Calculated properties

| Formula | Space group | Theory | Remark | E_form [eV/atom] |
|---|---|---|---|---|
| NaIrSSe | R3m | DFT-LDA | - | -0.69 |
| Ba2LiCu | P4/mmm, tetragonal | DFT-LDA | - | 0.07 |
| Mo2Ge | P-31m | HSE06 hybrid DFT | doubtful: it relaxed to a cell whose proportions differ from the given one's by over 8% | 0.45 |
| NbWMoS6 | Cm, monoclinic | r2SCAN+rVV10 | - | -1.12 |